According to r2SCAN+rVV10, Zn substituting for Cu in CuHFCl (R3m) (under -1% of biaxial strain in the (0001) plane (on the ordered crystal's own axes), 1 in 8) has a calculated widest gap in the density of states around EF of 1.225 eV and a calculated energy gap between occupied and unoccupied states of 0.000 eV.

According to DFT (PBE), a cesium hexachlorogermanate(111) slab (No. 225) (5.7 Å film) has a valence band maximum below the vacuum level of 6.5 eV.